Simulation summary

According to r2SCAN+U, orthorhombic Li2Fe2Mo3O12 (Pbcn) has a computed band gap Eg of 2.19 eV.
According to r2SCAN+rVV10, triclinic AgTeSe (P1) has a computed band gap Eg of 0.35 eV.